First-principles data

Crystal & Space group & Theory & Formation energy [eV per atom] \\
\hline
tetragonal ReZn2KN4 & I-42m, no. 121 & r²SCAN & -0.20 \\
tetragonal NiBaN & P42/mmc, no. 131 & r2SCAN+rVV10 & -0.56 \\